DFT results

the tetragonal Ni4Cu5 (101) surface in #139 (9.5 Å thin film) was studied in r²SCAN+rVV10, where its net moment equals 0.24 μB/atom.